La2Rh2Sn (#15) was studied in r²SCAN, where its ΔH_f equals -0.88 eV per atom.
Within r²SCAN, AlSiCN (P3m1) is found to have a ΔH_f of -0.93 eV per atom.
Within r²SCAN, MgZn4O5 (#36) is found to have a ΔH_f of -1.88 eV per atom.
Within r²SCAN, LiTi4N5 (#87) is found to have a ΔH_f of -1.79 eV per atom.